formula  space group  method  result
Ti4InSb  C2/m  r²SCAN  number of electrons in occupied 5s states per Sb atom 1.5; normalized first moment of the occupied Sb 5s projected density of states about E_F -10.51 eV; number of electrons in occupied 5p states per Sb atom 3.7; normalized first moment of the occupied Sb 5p projected density of states about E_F -3.99 eV
ScRuGe2  Pbam  r²SCAN  number of electrons in occupied 4p states per Ge atom 2.8; normalized first moment of the occupied Ge 4p projected density of states about E_F -3.47 eV
NiRhPdSn  No. 119  r²SCAN  number of electrons in occupied 3d states per Ni atom 8.8; normalized first moment of the occupied Ni 3d projected density of states about E_F -1.77 eV; number of electrons in occupied 4d states per Rh atom 8.5; normalized first moment of the occupied Rh 4d projected density of states about E_F -2.49 eV; number of electrons in occupied 4d states per Pd atom 9.3; normalized first moment of the occupied Pd 4d projected density of states about E_F -3.58 eV
AcAs2O6Cl  No. 15  r²SCAN  number of electrons in occupied 4p states per As atom 1.2; centroid of the occupied As 4p PDOS (E_VBM = 0) -4.82 eV; number of electrons in occupied 2p states per O atom 4.9; centroid of the occupied O 2p PDOS (E_VBM = 0) -2.29 eV; number of electrons in occupied 3p states per Cl atom 5.3; centroid of the occupied Cl 3p PDOS (E_VBM = 0) -0.87 eV
Cs2Cd3I8  No. 8  r²SCAN+rVV10  number of electrons in occupied 5p states per Cs atom 6.0; centroid of the occupied Cs 5p PDOS (E_VBM = 0) -7.19 eV; number of electrons in occupied 4d states per Cd atom 10; centroid of the occupied Cd 4d PDOS (E_VBM = 0) -7.72 eV; number of electrons in occupied 5p states per I atom 5.6; centroid of the occupied I 5p PDOS (E_VBM = 0) -1.18 eV
BeCdSi2As4  No. 82  r²SCAN  number of electrons in occupied 4d states per Cd atom 10; centroid of the occupied Cd 4d PDOS (E_VBM = 0) -8.41 eV; number of electrons in occupied 3p states per Si atom 2.4; number of electrons in occupied 4s states per As atom 1.5; centroid of the occupied As 4s PDOS (E_VBM = 0) -11.08 eV; number of electrons in occupied 4p states per As atom 3.8
SrCaV2O6  No. 26  r²SCAN+U  number of electrons in occupied 3d states per V atom 3.0; centroid of the occupied V 3d PDOS (E_VBM = 0) -3.76 eV; number of electrons in occupied 2p states per O atom 5.1; centroid of the occupied O 2p PDOS (E_VBM = 0) -3.66 eV
LaPd2Ge2  No. 139  r²SCAN  number of electrons in occupied 4s states per Ge atom 1.4; normalized first moment of the occupied Ge 4s projected density of states about E_F -8.94 eV; number of electrons in occupied 4p states per Ge atom 2.8; normalized first moment of the occupied Ge 4p projected density of states about E_F -3.08 eV
KV2SbO8  No. 62  r²SCAN  number of electrons in occupied 3p states per K atom 6.0; centroid of the occupied K 3p PDOS (E_VBM = 0) -10.79 eV; number of electrons in occupied 3d states per V atom 2.9; centroid of the occupied V 3d PDOS (E_VBM = 0) -2.83 eV; number of electrons in occupied 5s states per Sb atom 0.6; centroid of the occupied Sb 5s PDOS (E_VBM = 0) -7.86 eV
LaYCuSi3  No. 69  r²SCAN  number of electrons in occupied 5d states per La atom 2.4; normalized first moment of the occupied La 5d projected density of states about E_F -2.60 eV; number of electrons in occupied 4f states per La atom 0.2; normalized first moment of the occupied La 4f projected density of states about E_F -2.15 eV; number of electrons in occupied 4d states per Y atom 2.1; normalized first moment of the occupied Y 4d projected density of states about E_F -2.29 eV
Pd8Pt2Zn  No. 12  r²SCAN  number of electrons in occupied 4d states per Pd atom 9.3; normalized first moment of the occupied Pd 4d projected density of states about E_F -2.62 eV; number of electrons in occupied 5d states per Pt atom 9.0; normalized first moment of the occupied Pt 5d projected density of states about E_F -3.01 eV; number of electrons in occupied 3d states per Zn atom 10; normalized first moment of the occupied Zn 3d projected density of states about E_F -6.91 eV
La2Pd4Zn3Sn  No. 115  r²SCAN  number of electrons in occupied 3d states per Zn atom 10; normalized first moment of the occupied Zn 3d projected density of states about E_F -7.26 eV; number of electrons in occupied 5s states per Sn atom 1.4; normalized first moment of the occupied Sn 5s projected density of states about E_F -7.68 eV; number of electrons in occupied 5p states per Sn atom 3.0; normalized first moment of the occupied Sn 5p projected density of states about E_F -2.85 eV
CaScRh  No. 129  r²SCAN  number of electrons in occupied 3d states per Sc atom 1.8; normalized first moment of the occupied Sc 3d projected density of states about E_F -2.17 eV; number of electrons in occupied 4d states per Rh atom 8.7; normalized first moment of the occupied Rh 4d projected density of states about E_F -2.51 eV
MnPd14Al  P4/mmm  r²SCAN  number of electrons in occupied 3d states per Mn atom 5.4; normalized first moment of the occupied Mn 3d projected density of states about E_F -2.93 eV; number of electrons in occupied 4d states per Pd atom 9.3; normalized first moment of the occupied Pd 4d projected density of states about E_F -2.60 eV; number of electrons in occupied 3p states per Al atom 2.0; normalized first moment of the occupied Al 3p projected density of states about E_F -3.94 eV
MnAsS  P21/c  r²SCAN  number of electrons in occupied 3d states per Mn atom 5.4; normalized first moment of the occupied Mn 3d projected density of states about E_F -3.79 eV; number of electrons in occupied 4s states per As atom 1.8; normalized first moment of the occupied As 4s projected density of states about E_F -11.08 eV; number of electrons in occupied 4p states per As atom 3.5; normalized first moment of the occupied As 4p projected density of states about E_F -3.66 eV
Ti4Ru5Ge  No. 123  r²SCAN  number of electrons in occupied 3d states per Ti atom 2.7; normalized first moment of the occupied Ti 3d projected density of states about E_F -2.82 eV; number of electrons in occupied 4d states per Ru atom 7.4; normalized first moment of the occupied Ru 4d projected density of states about E_F -3.07 eV; number of electrons in occupied 4s states per Ge atom 1.3; normalized first moment of the occupied Ge 4s projected density of states about E_F -10.34 eV